According to PBE0-D3(BJ)//ωB97X-D3(BJ), e + Si(CF$_3$)F$_2$ → CF$_3$ + SiF$_2$+ + 2e (dissociative ionization, gas phase) (remark: not checked against measurements) has a thermochemical reaction threshold ΔE(0 K) of 12.09 eV.

At the CCSD(T)//ωB97X-D3(BJ) level, the gas-phase dissociative ionization e⁻ + SiPh(OMe) → SiPh + OCH3⁺ (rearranged) + 2 e⁻ (remark: not checked against measurements) shows a thermochemical reaction threshold ΔE(0 K) of 11.88 eV.

At the PBE0-D3(BJ)//ωB97X-D3(BJ) level, gas-phase negative ion formation via e⁻ + TiF$_3$(OH) → TiF$_2$(OH) + F⁻ (remark: not checked against measurements) shows a thermochemical reaction threshold ΔE(0 K) of 2.39 eV.

According to r2SCAN-D4//ωB97X-D3(BJ), the gas-phase dissociative ionization e⁻ + AlMe(OMe) → AlMe⁺ + OCH3 + 2 e⁻ (remark: not checked against measurements) has a thermochemical reaction threshold ΔE(0 K) of 11.04 eV.

At the ωB97M-V//ωB97X-D3(BJ) level, the gas-phase dissociative electron attachment e⁻ + Mo(NtBu)(NMe2)2 → Mo(NMe2)2⁻ + NtBu (remark: not checked against measurements; the double hybrid and the other functionals disagree; a ground state's spin is unsure) shows a thermochemical reaction threshold ΔE(0 K) of 4.01 eV.

According to CCSD(T)//ωB97X-D3(BJ), gas-phase negative ion formation via e⁻ + ReO$_2$H → Re(O)H + O⁻ (remark: not checked against measurements; a ground state's spin is unsure) has a thermochemical reaction threshold ΔE(0 K) of 5.37 eV.

At the ωB97M-V//ωB97X-D3(BJ) level, e + AlH(SiH$_3$) → H + Al(SiH$_3$)+ + 2e (dissociative ionization, gas phase) (remark: not checked against measurements) shows a thermochemical reaction threshold ΔE(0 K) of 9.38 eV.

According to B2GP-PLYP-D3(BJ)//ωB97X-D3(BJ), the gas-phase dissociative electron attachment e⁻ + (SiMe2O)3 → C6H17O3Si3⁻ (SMILES [CH2][Si]1(C)O[Si](C)(C)O[Si](C)(C)O1) + H (parent molecule: hexamethylcyclotrisiloxane) (remark: not checked against measurements) has a thermochemical reaction threshold ΔE(0 K) of 3.00 eV.

According to ωB97M-V//ωB97X-D3(BJ), the dissociative attachment process e + SbH$_2$(SiH$_3$) → H + SbH(SiH$_3$)⁻ in the gas phase (remark: not checked against measurements) has a thermochemical reaction threshold ΔE(0 K) of 1.04 eV.

At the CCSD(T)//ωB97X-D3(BJ) level, the gas-phase dissociative ionization e⁻ + AlH(NHtBu) → Al(NHtBu)⁺ + H + 2 e⁻ (remark: not checked against measurements) shows a thermochemical reaction threshold ΔE(0 K) of 9.65 eV.

According to ωB97M-V//ωB97X-D3(BJ), the gas-phase dissociative electron attachment e⁻ + Ta(OH)3 → Ta(OH)2⁻ + OH (remark: not checked against measurements) has a thermochemical reaction threshold ΔE(0 K) of 4.86 eV.

At the r2SCAN-D4//ωB97X-D3(BJ) level, the gas-phase ion-pair formation e⁻ + GaMe2(CH2SiMe3) → GaMe(CH2SiMe3)⁺ + CH3⁻ + e⁻ (remark: not checked against measurements) shows a thermochemical reaction threshold ΔE(0 K) of 8.79 eV.

According to ωB97M-V//ωB97X-D3(BJ), the gas-phase dissociative ionization e⁻ + 1-C4F8 → CF3CFCFCF2⁺ + F + 2 e⁻ (parent molecule: octafluoro-1-butene) has a thermochemical reaction threshold ΔE(0 K) of 12.88 eV.

At the r2SCAN-D4//ωB97X-D3(BJ) level, the dissociative attachment process e + VOCl$_2$ → Cl + VOCl⁻ in the gas phase (remark: not checked against measurements) shows a thermochemical reaction threshold ΔE(0 K) of 2.56 eV.

According to ωB97M-V//ωB97X-D3(BJ), the gas-phase dissociative electron attachment e⁻ + C2H5F → CH2FCH2 + H⁻ (parent molecule: fluoroethane) (remark: not checked against measurements) has a thermochemical reaction threshold ΔE(0 K) of 3.59 eV.

According to ωB97M-V//ωB97X-D3(BJ), the gas-phase dissociative electron attachment e⁻ + RhCp(CNMe) → RhCp + CNMe⁻ (as loosely held pieces) (CNMe: methyl isocyanide) (remark: not checked against measurements; a ground state's spin is unsure) has a thermochemical reaction threshold ΔE(0 K) of 1.90 eV.

According to PBE0-D3(BJ)//ωB97X-D3(BJ), the gas-phase dissociative ionization e⁻ + TiMeF3 → TiF3 + CH3⁺ + 2 e⁻ (remark: not checked against measurements) has a thermochemical reaction threshold ΔE(0 K) of 12.39 eV.

At the ωB97M-V//ωB97X-D3(BJ) level, the gas-phase dissociative electron attachment e⁻ + SF3Br → SF2Br + F⁻ (remark: not checked against measurements) shows a thermochemical reaction threshold ΔE(0 K) of 0.42 eV.

According to r2SCAN-D4//ωB97X-D3(BJ), Cl⁻ formation from gaseous SiClBr$_3$ by electron-induced ion-pair dissociation, leaving SiBr$_3$⁺ (remark: not checked against measurements) has a thermochemical reaction threshold ΔE(0 K) of 8.49 eV.

According to r2SCAN-D4//ωB97X-D3(BJ), the dissociative attachment process e + SiCl$_2$I$_2$ → Cl + SiClI$_2$⁻ in the gas phase (remark: not checked against measurements) has a thermochemical reaction threshold ΔE(0 K) of 1.30 eV.

According to r2SCAN-D4//ωB97X-D3(BJ), the gas-phase ion-pair formation e⁻ + TiCl(NMe2) → Ti(NMe2)⁺ + Cl⁻ + e⁻ (remark: not checked against measurements) has a thermochemical reaction threshold ΔE(0 K) of 7.47 eV.

According to ωB97M-V//ωB97X-D3(BJ), the production of NSi$_2$H$_6$⁻ plus SiH by dissociative attachment of a free electron to vapor-phase SiH(NSi$_2$H$_6$) (remark: not checked against measurements) has a thermochemical reaction threshold ΔE(0 K) of 1.71 eV.

According to PBE0-D3(BJ)//ωB97X-D3(BJ), the dissociative attachment process e + VOF$_3$ → O + VF$_3$⁻ in the gas phase (remark: not checked against measurements) has a thermochemical reaction threshold ΔE(0 K) of 3.56 eV.

According to B2GP-PLYP-D3(BJ)//ωB97X-D3(BJ), the gas-phase dissociative ionization e⁻ + AlMe(tBu) → AlMe⁺ + tBu + 2 e⁻ (remark: not checked against measurements) has a thermochemical reaction threshold ΔE(0 K) of 9.01 eV.